Calculated properties

gaseous ZrFCl⁻, doublet, anion of: chlorofluorozirconium by ωB97X-D3(BJ) (remark: a ground state's spin is unsure) -> ZPE correction 0.055 eV
substrate-free HfO₂ film 5 cation layers thick, cut parallel to the (1̄11) plane of the monoclinic P21/c crystal, with 1 adsorbed HF per face in a 44 Å² surface unit cell by r2SCAN+rVV10 (remark: not checked against measurements; sensitive to the arrangement of H) -> unsigned vacuum potential jump ΔV_vac between opposite faces 0.72 eV, change in ionization potential relative to the bare film (from the bulk VBM, averaged over both surfaces) -0.05 eV